Crystal & System & Method & Remark & Defect segregation energy with respect to bulk CoSi2 (negative = bound) [eV] \\
\hline
diffusion of the Si vacancy along the coincidence interface of Si-terminated CoSi2(111) with bcc Ta(110) & 5:8 surface unit cells, twist angle 24.7°, in-plane strain in Ta of 0.5% and -1.5% & RPBE & the same calculation in r2SCAN missed its lab check; an idealized interface & -1.19 \\